First-principles data

We ran rev-vdW-DF2 on CsKCd2SPo2 in Cm (+2.4% biaxial strain in the (001) plane) and found that its average volume per atom is 38.5 Å3/atom. When Cd3ZnSe4 in R3m is calculated with HSE06, the theoretical VBM–CBM gap is 1.58 eV. We ran r²SCAN on InGaAsSb in P4mm (+1.5% biaxial strain in the (001) plane, other dimensions held) and found that its average nearest-neighbor distance is 2.667 angstrom, its min. Ga–1NN distance is 2.733 angstrom and its largest Ga–ligand distance in the first coordination shell is 2.816 angstrom. We ran SevenNet-0 (machine-learned potential) on SnZnO2 in I41/amd and found that its formation energy from the elements is -1.00 eV per atom. We ran MACE-MPA-0 (machine-learned potential) on LiAuH2 in R-3m (-3% uniaxial strain along [11-20]) and found that its strain energy Es is 0.946 meV atom⁻¹ and its axial stress under uniaxial loading (tensile positive) is -0.911 GPa. We ran PBEsol on Mg2TiRh4In in P4/mmm and found that its average volume per atom is 14.8 Å3/atom. We ran HSE06+D3(BJ) on HfZrTiTe6 in P312 and found that its average volume per atom is 26.8 Å3/atom. When PbLaAgSeTe2 in Cmcm is calculated with r²SCAN, the lowest optical-branch frequency at the BZ center (negative for an imaginary mode) is -31.62 cm⁻¹.